V2O5 in P21/m (metal: Li, role: cathode, start: crystal) was studied in r²SCAN+D4, where its specific capacity for lithium down to 1.5 V equals 442 mAh/g and its ΔV/V0 after Li uptake to a lower cutoff of 1.5 V equals 8 %.